Task: estimate the HSE result for Cu3FeS4 (P3m1, No. 156).
Answer: computed bandgap 0.00 eV

Q: What does r²SCAN give for LaWBO6 (P21, No. 4)?
A: The V/N is 12.8 Å³ per atom.